Formula, Space group, System, Functional, WF [eV]
BaW24Al4Ge2B24 (001) surface, P-42m, -, DFT (r2SCAN), 1.4
Zr3In (100) surface, I4/mmm, -, DFT (r2SCAN), 3.8
BaRhPdInSn, P4/nmm, (101) surface, DFT (r2SCAN), 2.7
YBiO (102) surface, P4/nmm, -, DFT (r2SCAN), 4.2